DFT results

With DFT (PBEsol), we obtain for rock-salt AgCl (Fm-3m) (+3% biaxial strain in the (110) plane) an energy relative to the unstrained structure of 4.124 meV per atom and a direction-averaged in-plane stress σip (positive for tension) of 1.140 GPa.
With PET-MAD-S 1.6 (machine-learned potential), we obtain for a sheet of NbMoTe4 (+0.5% biaxial strain in its plane) an energy relative to the unstrained structure of 0.462 meV per atom and a mean in-plane stress (σxx + σyy)/2 (negative in compression) of 0.381 N/m.
Calculations on rhombohedral TaAuLiCl6 (R3, no. 146) (-1% uniaxial strain parallel to [1-100]) with rev-vdW-DF2 yield an energy relative to the unstrained structure of 0.207 meV per atom and a longitudinal stress in uniaxial tension (+) or compression (−) of -0.247 GPa.
With MACE-MPA-0 (machine-learned potential), we obtain for cubic NbO (Pm-3m, no. 221) (+2% biaxial strain parallel to (001)) an energy relative to the unstrained structure of 14.93 meV per atom and a direction-averaged in-plane stress σip (positive for tension) of 8.959 GPa.
Calculations on orthorhombic GaIn2P3 (Imm2, no. 44) (+0.75% uniaxial strain parallel to [100]) with MACE-MPA-0 (machine-learned potential) yield an energy relative to the unstrained structure of 0.362 meV per atom and a longitudinal stress in uniaxial tension (+) or compression (−) of 0.622 GPa.
Calculations on tetragonal Sn3Zn2HgP6 (P-4m2, no. 115) (-1% biaxial strain parallel to (110)) with PET-MAD-S 1.6 (machine-learned potential) yield an energy relative to the unstrained structure of 1.509 meV per atom and a direction-averaged in-plane stress σip (positive for tension) of -0.994 GPa.
Calculations on monoclinic SnTi2Pb3O9 (Pm, no. 6) (uniaxial ε_[010] = +1.6%, ε⊥ = 0) with DFT (PBE) yield an energy relative to the unstrained structure of 1.570 meV per atom and a longitudinal stress in uniaxial tension (+) or compression (−) of 2.499 GPa.
With DFT (PBEsol), we obtain for monoclinic Al4Zn3Mg3N8 (C2, no. 5) (-3% uniaxial strain parallel to [010]) an energy relative to the unstrained structure of 6.143 meV per atom and a longitudinal stress in uniaxial tension (+) or compression (−) of -5.864 GPa.
With Stillinger-Weber (force field), we obtain for rhombohedral ZnCdS2 (R3m, no. 160) (-1% biaxial strain parallel to (10-10)) an energy relative to the unstrained structure of 2.125 meV per atom and a direction-averaged in-plane stress σip (positive for tension) of -1.561 GPa.
Calculations on orthorhombic ReMoS2Te2 (Imm2, no. 44) (+1% biaxial strain parallel to (010)) with PET-MAD-S 1.6 (machine-learned potential) yield an energy relative to the unstrained structure of 1.504 meV per atom and a direction-averaged in-plane stress σip (positive for tension) of 1.074 GPa.
Calculations on monoclinic Sn3SiO8 (C2/m, no. 12) (-1% biaxial strain parallel to (001)) with PET-OMAD-S (machine-learned potential) yield an energy relative to the unstrained structure of 2.118 meV per atom and a direction-averaged in-plane stress σip (positive for tension) of -3.196 GPa.
Calculations on rhombohedral InSc3N4 (R-3m, no. 166) (+2.4% uniaxial strain parallel to [0001]) with PET-OMat-S (machine-learned potential) yield an energy relative to the unstrained structure of 7.021 meV per atom and a longitudinal stress in uniaxial tension (+) or compression (−) of 7.964 GPa.
Calculations on monoclinic GeSi2N4 (Pm, no. 6) (+0.5% uniaxial strain parallel to [010]) with GFN1-xTB (tight binding) yield an energy relative to the unstrained structure of 0.276 meV per atom and a longitudinal stress in uniaxial tension (+) or compression (−) of 1.494 GPa.
With MACE-MPA-0+D3(BJ) (machine-learned potential), we obtain for rhombohedral NbTaLiNaO6 (R3, no. 146) (+2.4% uniaxial strain parallel to [0001]) an energy relative to the unstrained structure of 2.147 meV per atom and a longitudinal stress in uniaxial tension (+) or compression (−) of 2.244 GPa.
With MEAM (force field), we obtain for tetragonal Ni6CoMn (P4/mmm, no. 123) (-1% uniaxial strain parallel to [001]) an energy relative to the unstrained structure of 0.476 meV per atom and a longitudinal stress in uniaxial tension (+) or compression (−) of -1.383 GPa.
With DFT (PBE), we obtain for orthorhombic TaScO4 (Cmc2_1, no. 36) (-1.2% uniaxial strain parallel to [100]) an energy relative to the unstrained structure of 0.964 meV per atom and a longitudinal stress in uniaxial tension (+) or compression (−) of -1.768 GPa.
With SevenNet-l3i5 (machine-learned potential), we obtain for W2MoGe3Si3 (Cm) (-0.75% biaxial strain in the (001) plane) an energy relative to the unstrained structure of 1.880 meV per atom and a direction-averaged in-plane stress σip (positive for tension) of -2.780 GPa.
Calculations on rhombohedral MoTa2HfC4 (R3m, no. 160) (-1.5% uniaxial strain parallel to [1-100]) with MACE-MPA-0 (machine-learned potential) yield an energy relative to the unstrained structure of 3.794 meV per atom and a longitudinal stress in uniaxial tension (+) or compression (−) of -7.220 GPa.
With Stillinger-Weber (force field), we obtain for monoclinic ZnCd5SSe5 (Pm, no. 6) (+1.2% uniaxial strain parallel to [010]) an energy relative to the unstrained structure of 0.993 meV per atom and a longitudinal stress in uniaxial tension (+) or compression (−) of 1.001 GPa.
With rigid-ion Morse (force field), we obtain for orthorhombic Ti3SrBa2O9 (Amm2, no. 38) (-1.5% uniaxial strain parallel to [100]) (remark: doubtful) an energy relative to the unstrained structure of 1.320 meV per atom and a longitudinal stress in uniaxial tension (+) or compression (−) of -2.280 GPa.
Calculations on orthorhombic Ni2CoMn (Pmmm, no. 47) (uniaxial ε_[010] = +1.5%, ε⊥ = 0) with MEAM (force field) yield an energy relative to the unstrained structure of 1.964 meV per atom and a longitudinal stress in uniaxial tension (+) or compression (−) of 3.662 GPa.
With PBEsol+D3, we obtain for rhombohedral LiSbS2 (R-3m, no. 166) (uniaxial ε_[11-20] = +2%, ε⊥ = 0) an energy relative to the unstrained structure of 2.635 meV per atom and a longitudinal stress in uniaxial tension (+) or compression (−) of 2.082 GPa.
Calculations on 2H-WSe2 (P6_3/mmc, no. 194) (biaxially strained by +2% in the (0001) plane, cell otherwise fixed) with GFN1-xTB (tight binding) yield an energy relative to the unstrained structure of 9.346 meV per atom and a direction-averaged in-plane stress σip (positive for tension) of 3.804 GPa.
With DFT (PBEsol), we obtain for orthorhombic SnSi2O6 (C222, no. 21) (-0.8% biaxial strain parallel to (001)) an energy relative to the unstrained structure of 0.678 meV per atom and a direction-averaged in-plane stress σip (positive for tension) of -0.707 GPa.